Calculated properties

crystal  symmetry  system  theory  result
MnPtIrO6  P-31c  193Ir Mössbauer spectrum  r2SCAN  isomer shift against Ir metal (Ir) 0.09 mm/s; quadrupole splitting (Ir) 2.46 mm/s; field gradient Vzz (Ir) 16.0 ×10²¹ V/m²; field gradient's asymmetry (Ir) 0.00
Cr₅Si  Cmmm, orthorhombic  -  r2SCAN  bulk modulus 109 GPa